DFT results

With DFT (PBEsol), we obtain for monoclinic P21/c HfO2 with 3.12% cation-site Co doping and 1.56% of O sites vacant for charge compensation (fully relaxed, single Hf31CoO63 SQS) (remark: not checked against measurements) a mean optical dielectric constant of 4.97.
Calculations on HfO2 (polar orthorhombic Pca2₁) doped with Pb on 9.38% of the cation sublattice and charge-balanced by vacancies on 4.69% of O sites (fully relaxed, single Hf29Pb3O61 SQS) with DFT (r2SCAN) (remark: not checked against measurements) yield a mean optical dielectric constant of 4.86.
With DFT (r2SCAN), we obtain for Al,Ce-codoped m-Hf0.5Zr0.5O2 (P21/c), 12.5% Al and 6.25% Ce per cation site, compensating V_O on 3.12% of O sites (fully relaxed, single Hf13Zr13Al4Ce2O62 SQS) (remark: not checked against measurements) a mean optical dielectric constant of 4.65.
With DFT (LDA), we obtain for polar o-HfO2 with 6.25% of the cations replaced by Sn (fully relaxed, single Hf30Sn2O64 SQS) (remark: not checked against measurements) a mean optical dielectric constant of 5.16.